Calculated properties

## CuP in No. 216
r2SCAN results
magnetic moment per atom: 0.00 μ_B/atom

## F48P16Pd3Sr in No. 216
r2SCAN+rVV10 results
remark: the magnetic order is undecided
magnetic moment per atom: 0.03 μ_B/atom

## ZnAlON in Pmc21
r2SCANh results
magnetic moment per atom: 0.00 μ_B/atom

## GeO3Sc in No. 162
r2SCAN results
magnetic moment per atom: 0.00 μ_B/atom